Simulation summary

Calculations on interstitial arsenic diffusion in corundum Al2O3 (singly negative) with r²SCAN (remark: this method missed its lab check) yield an energy barrier for migration in three dimensions of 1.33 eV.